Computed values

* amorphous HfO2 with 6.7 OH per nm², tetrakis(dimethylamido)hafnium adsorbed on a full inhibitor layer of acetic acid (bound by AcOH + OH* → C2H3O2* + H2O; 6.7 per nm²), less one molecule per cell,, 1.19 nm² cell: optB88-vdW//r²SCAN+rVV10 (remark: not checked against measurements; one patch of a glass that a learned potential made) energy change on adsorption of the intact molecule (negative if bound) -1.27 eV